PBEsol predicts that V₃Mo₃Si₂ in R32 has a V/N of 13.4 Å3/atom.